Computed values

compound	symmetry	case	experimental value	theory	remark	result
ordered In0.8Ga0.2P0.8As0.2(010)	Cm	4.1 Å thick film	-	HSE06@PBE	-	calculated band-gap energy 2.31 eV
ordered GaAl0.5In0.5AsBi	Pm	-	-	PBE+D3(BJ)	doubtful: it includes the strain energy of another functional's geometry	formation enthalpy -0.07 eV/atom
Ti2WSi5Ge	C2	-	-	DFT-r2SCAN	-	calculated band-gap energy 0.00 eV
paraguanajuatite (dibismuth triselenide)	-	2D form, N = 2 layers	-	r²SCAN+rVV10	-	electron affinity (EA) 5.08 eV
CoMoS2Se2	Cm	2D form, N = 2 layers	-	rev-vdW-DF2	-	average nearest-neighbour interatomic distance 2.337 Å; z_max − z_min of the atomic positions 9.239 Å; average spacing between adjacent layers 6.016 Å
ordered Cd0.5Zn0.5Te	-	film, in (110) orientation,, ~9 Å thick	-	revPBE	-	calculated direct gap E_g,dir 1.735 eV
ordered ZnS0.5Se0.5	P-4m2	neutral Zn antisite on the S site (Zn_S), periodic cell with 32 atoms	-	revTPSS	-	largest local magnetic moment (spin contribution) 0.225 μB
ZrPtS2Se2	Pm	2D form, layer number N = 1	-	rev-vdW-DF2	-	calculated band-gap energy 0.59 eV
PtSSe	P2/m	substitutional Sb on the Se site (Sb_Se), x_Sb = 12.5%	-	optB88-vdW	-	DOS within ~0.4 eV of E_F 0.213 states/eV per atom
BaSrSbVO6	F-43m	-	-	DFT-PBEsol	-	atomic volume 12.8 Å^3/atom
SnCuO2	P4mm	2D form, N = 4 layers	-	PBE+D3(BJ)	-	DOS within ~0.2 eV of E_F 0.329 states/eV per atom
ordered Cd0.125Hg0.125Zn0.75Se	Cm	-	-	DFT-PBE	-	atomic volume 25.2 Å^3/atom
Ba5Sn3	Fmmm	substitutional In on the Sn site (In_Sn) (8-fold site), 1/12 substitution	-	DFT-PBEsol	-	DOS within ~0.4 eV of E_F 0.717 states/eV per atom
ordered Ga0.5Al0.5Te	P3m1	-	-	r²SCAN+D3(BJ)	-	m_e* 0.37 m₀
ordered In0.5Ga0.5S0.75Te0.25	Cm	2D form, layer number N = 1	-	DFT (LDA)	-	valence band maximum below the vacuum level 5.59 eV
ordered Hf0.5Ti0.5Si(010)	Pmc21	15.4 Å thick film	-	DFT-PBE	-	average nearest-neighbour interatomic distance 2.522 Å; extent of the slab's atomic coordinates along the surface normal 14.46 Å; shortest interatomic distance d_min 2.388 Å
MgZn4S3O2	Imm2	-	-	r²SCAN+D3(BJ)-ATM	-	m_e* 0.22 m₀
B1 indium mononitride(001)	-	13.9 Å thick film	-	DFT-PBEsol	-	workfunction 4.32 eV
SnO2 (tin(IV) oxide)	Cmmm	substitutional Bi on the Sn site (Bi_Sn) (site 2 of 2), +1% (110) epitaxial strain, dopant fraction 1/8	SnO2 (P42/mnm): band gap 3.6 eV (n-type)	WC	-	calculated widest band gap in the vicinity of the Fermi level 0.663 eV; calculated HOMO-LUMO gap 0.000 eV
anatase IrO2	I41/amd	(110) surface, 6.8 Å film	-	DFT-r2SCAN	-	DOS within ~0.2 eV of E_F 0.621 states/eV per atom
Ba2Mn2OSe2F2(100)	I4/mmm	6.4 Å thick film	-	AM05	-	largest local magnetic moment (spin contribution) 4.298 μB
RuFe	Pm-3m	-	-	DFT-PBE	-	a-axis lattice constant 2.960 Å; calculated density 10.04 g/cm³; average nearest-neighbour interatomic distance 2.564 Å; shortest interatomic distance d_min 2.564 Å
Si2GeN4	Fd-3m	-	-	DFT-PBE	-	ΔE_mix vs. Fd-3m Si3N4 and Fd-3m Ge3N4 -49.94 meV per atom
Ba2BiTaO6	Pm	neutral vacant Ba site (Va_Ba), 30-atom cell, chemical potentials of the pure elements	-	MACE-MPA-0 (machine-learned potential)	-	energy of formation 5.07 eV